Formula  Symmetry  System  measured  Functional  Remark  Computed smallest direct gap [eV]
InAlO₃  R3m, no. 160  +1% uniaxial deformation along [11-20]  -  r2SCAN  -  3.097
SiAsS  P-1, no. 2  +2.4% uniaxial deformation along [100]  -  LDA  doubtful: it relaxed to a cell whose proportions differ from the given one's by over 8%  1.604
YCuMo₂O₈  P-1, no. 2  -  -  SOGGA  -  1.000
ordered GaAs₀.₅Sb₀.₅  Cm, no. 8  -3% uniaxial deformation along [100]  unstrained GaAs0.5Sb0.5 (alloy, F-43m): band gap 0.81 eV  PBEsol  doubtful: the gap is so narrow that the bands may be crossed or inverted  0.152
LaAgOSe  P4/nmm, no. 129  +2% uniaxial deformation along [001]  -  r2SCAN  -  1.657
CaAgAsO₄  Cmcm, no. 63  -  -  LDA  -  2.172
ordered SnSe₀.₅S₁.₅  R-3m, no. 166  +2.4% biaxial strain parallel to (0001), zero out-of-plane strain  -  DD-r2SCANH  -  1.875
Ca₆Sn₂O  Fm-3m, no. 225  -  -  r2SCANh  -  0.983